Calculated properties

the gas-phase protolysis MoO2(acac)2 + HCl → MoO2(acac)Cl + Hacac, Hacac: acetylacetone (enol), acac: acetylacetonate by PBE0-D3(BJ)//ωB97X-D3(BJ) (remark: the same calculation in ωB97M-V missed its lab check on activation energies) -> enthalpy of the singlet transition state relative to the separated reactants at 298 K 28.2 kJ mol⁻¹
gas-phase oxidative addition MoHCp(CO)2 + SiH2Cl2 → MoH(SiH2Cl)CpCl(CO)2 by PW6B95-D3(BJ)//ωB97X-D3(BJ) (remark: the same calculation in ωB97M-V missed its lab check on activation energies) -> enthalpy of the singlet transition state relative to the separated reactants at 298 K -56.0 kJ mol⁻¹
exchange reaction HfH$_{2}$(CH$_{3}$O)$_{2}$(g) + SiH$_{4}$(g) → HfH$_{3}$(CH$_{3}$O)(g) + SiH$_{3}$OCH$_{3}$(g) by PBE0-D3(BJ)//ωB97X-D3(BJ) (remark: not checked against measurements; the saddle lies below the separated products) -> enthalpy of the singlet transition state relative to the separated reactants at 298 K 51.5 kJ mol⁻¹
the gas-phase ligand exchange NbI5 + SiH(CH3)3 → NbHI4 + SiI(CH3)3 by PW6B95-D3(BJ)//ωB97X-D3(BJ) (remark: not checked against measurements) -> enthalpy of the singlet transition state relative to the separated reactants at 298 K 24.6 kJ mol⁻¹
the gas-phase ligand exchange HfH3F + SiH4 → HfH4 + SiH3F by ωB97M-V//ωB97X-D3(BJ) (remark: not checked against measurements; the saddle lies below the separated products) -> enthalpy of the singlet transition state relative to the separated reactants at 298 K 103.2 kJ mol⁻¹
gas-phase proton-transfer reaction SiCl4 + (CH3)2NNH2 → SiCl3NHN(CH3)2 + HCl by PW6B95-D3(BJ)//ωB97X-D3(BJ) (remark: the same calculation in ωB97M-V missed its lab check on activation energies) -> enthalpy of the singlet transition state relative to the separated reactants at 298 K 68.9 kJ mol⁻¹
gas-phase reaction of MoO2F2 with (CH3)2NNH2 giving MoO2(CH3N(CH3)NH)F and HF by CCSD(T)//ωB97X-D3(BJ) (remark: the same calculation in ωB97M-V missed its lab check on activation energies; the saddle lies below the separated products; its basis overbinds saddles with such heavy atoms, so the barrier is probably too low) -> enthalpy of the singlet transition state relative to the separated reactants at 298 K -14.5 kJ mol⁻¹
the gas-phase abstraction Cu(P(CH3)3)(acac) + OH → Cu(CH3C(O)CHC(CH2)O)(P(CH3)3) + H2O, acac: acetylacetonate by r2SCAN-D4//ωB97X-D3(BJ) (remark: the same calculation in ωB97M-V missed its lab check on activation energies) -> 298 K activation enthalpy for the doublet channel measured from the separated-reactant asymptote -37.9 kJ mol⁻¹